Calculated properties

With RPBE//r2SCAN+rVV10, we obtain for the removal of one surface atom as H2O(g) on initially bare m-ZrO2(-111) after adsorption of 1.5 HF/nm² (1.33 nm² cell) (remark: not checked against measurements; an upper bound) a removal energy (at the easiest site found, with any ligands taken from the surface) of 1.21 eV. With rev-vdW-DF2//r2SCAN+rVV10, we obtain for the removal of one surface atom as AlI3(g) on initially bare RuAl(110), after adsorbing 8.0 I per nm² (1.00 nm² cell) (remark: not checked against measurements; an upper bound; r2SCAN+rVV10's magnetism here may be an artefact) a removal energy (at the easiest site found, with any ligands taken from the surface) of 3.81 eV. Calculations on the removal of one surface atom as GeO(g) on initially unpassivated, dimerized germanium (100) in the buckled p(2×2) structure, after adsorbing 1.6 oxygen atoms per nm² (1.28 nm² cell) with RPBE//r2SCAN+rVV10 (remark: not checked against measurements; a rebuilt layer, which a real surface needn't reach; an upper bound) yield a removal energy (at the easiest site found, with any ligands taken from the surface) of 2.15 eV. Calculations on the removal of one surface atom as SiCl(g) on initially bare Si(100), with buckled dimers (p(2×2)), after adsorbing 6.8 Cl per nm² (1.18 nm² cell) with HSE06//r2SCAN+rVV10 (remark: not checked against measurements; an upper bound) yield a removal energy (at the easiest site found, with any ligands taken from the surface) of 5.99 eV.